According to r²SCAN, an In_Hg center (site 1 of 3) in monoclinic Hg3S2Se (No. 9) (sublattice concentration 1/18) has a unit-cell parameter a of 7.381 Å, a cell parameter along the b axis of 12.79 Å, a cell length c of 7.382 Å, a ⟨d⟩ from the doped site to its 4 NNs of 2.536 Å and a relative change in volume per atom of 0.783 %.

At the r²SCAN level, Ga substituting for Al in Zr6InAl (Pm-3) (1 in 4) shows a unit-cell parameter a of 5.589 Å, a ⟨d⟩ from the doped site to its 12 NNs of 3.112 Å and a relative change in volume per atom of -0.267 %.